First-principles data

Compound	Symmetry	Case	Functional	Remark	Result
rhombohedral perovskite LaCoO₃	-	-0.5% isotropic strain within the (0001) plane	LDA	-	density of electronic states g(E) within roughly 0.2 eV on either side of the Fermi level 0.647 states/eV per atom
B8 AlAs	-	-	r2SCAN	-	density of electronic states g(E) within roughly 0.2 eV on either side of the Fermi level 0.155 states/eV per atom; average electron speed at the Fermi level 7.128 10⁵ m/s
Pb₂CaNAs	P4/mmm	-	PBEsol	-	density of electronic states g(E) within roughly 0.2 eV on either side of the Fermi level 0.374 states/eV per atom
B20 CrGe	-	-1.5% axial strain in the [111] direction	N12	-	density of electronic states g(E) within roughly 0.2 eV on either side of the Fermi level 1.067 states/eV per atom; spin polarization near the Fermi level 24.31 %; highest spin moment of any atom 0.682 Bohr magnetons
Mn₂V₂Se₃S₃	Pm	at the lattice parameters of Co₂V₂Se₃S₃	r2SCAN	-	density of electronic states g(E) within roughly 0.2 eV on either side of the Fermi level 0.511 states/eV per atom; spin polarization near the Fermi level 40.09 %; highest spin moment of any atom 3.812 Bohr magnetons
Ba2Au6SiGe	P4mm	at 6 GPa	mBEEF	doubtful: the k-mesh, or the interpolation on it, may be too coarse	density of electronic states g(E) within roughly 0.2 eV on either side of the Fermi level 0.411 states/eV per atom
Zr3Se	Cmcm	+4.5% uniaxial strain along [010]	WC	-	density of electronic states g(E) within roughly 0.2 eV on either side of the Fermi level 0.786 states/eV per atom
NbRu5Ge4	P4/mmm	-	PBEsol	-	density of electronic states g(E) within roughly 0.2 eV on either side of the Fermi level 0.427 states/eV per atom; polycrystalline shear modulus in the Voigt-Reuss-Hill approximation 78.73 GPa; Young's modulus (Voigt–Reuss–Hill average) 213.4 GPa; c11 400.1 GPa; c12 147.2 GPa; c13 186.9 GPa
Nb2Mo3	R-3m	-	HSE03	-	density of electronic states g(E) within roughly 0.2 eV on either side of the Fermi level 0.459 states/eV per atom
ZrRhAl5	P4/mmm	-	HSE06	-	density of electronic states g(E) within roughly 0.2 eV on either side of the Fermi level 0.233 states/eV per atom
Hf₅MnCo₄	P4/mmm	-	HSE06	-	density of electronic states g(E) within roughly 0.2 eV on either side of the Fermi level 0.337 states/eV per atom; spin polarization near the Fermi level 52.17 %; highest spin moment of any atom 1.665 Bohr magnetons
SrW₂O₆	P-31m	at the lattice parameters of CaW₂O₆	PBEsol	-	density of electronic states g(E) within roughly 0.2 eV on either side of the Fermi level 0.814 states/eV per atom